Computed values

1. S$_{4}$Se$_{2}$W$_{3}$, isolated sheet: r2SCAN (remark: doubtful) E$_{vac}$ − E$_{VBM}$ 5.93 eV
2. zirconium(IV) sulfide, isolated sheet, ε$_{xx}$ = +1.5%, other strain components zero, x ∥ shortest lattice vector: SCAN E$_{vac}$ − E$_{VBM}$ 6.84 eV